{"formula": "gaseous SiCl2(NMe2)2", "case": "name: dichlorobis(dimethylamino)silane", "xc": "CCSD(T)//ωB97X-D3(BJ)", "remark": "not checked against measurements; the ion is at best metastable; a dipole-bound anion wouldn't show in this basis", "adiabatic electron affinity [eV]": -0.29}
{"formula": "gaseous Hf(SiH3)(NMe2)3", "case": "name: tris(dimethylamido)(silyl)hafnium", "xc": "PBE0-D3(BJ)//ωB97X-D3(BJ)", "remark": "not checked against measurements; the ion is at best metastable; a dipole-bound anion wouldn't show in this basis", "adiabatic electron affinity [eV]": -0.18}
{"formula": "gaseous TiCl4(OH2)", "case": "name: aquatetrachlorotitanium", "xc": "ωB97M-V//ωB97X-D3(BJ)", "remark": "not checked against measurements; unsure, as CCSD(T) disagrees", "adiabatic electron affinity [eV]": 3.10}
{"formula": "gaseous MoCp(CO)", "case": "name: carbonyl(cyclopentadienyl)molybdenum", "xc": "CCSD(T)//ωB97X-D3(BJ)", "remark": "a ground state's spin is unsure", "adiabatic electron affinity [eV]": 0.80}